Simulation summary

K7Au3O2 (I4/mmm)
functional: r2SCAN
average volume per atom: 30.4 Å³/atom

Y4Sb3P (Cmmm)
functional: r²SCAN+rVV10
elastic constant C44: 32.5 GPa
elastic constant C55: 74.2 GPa
elastic constant C66: 32.0 GPa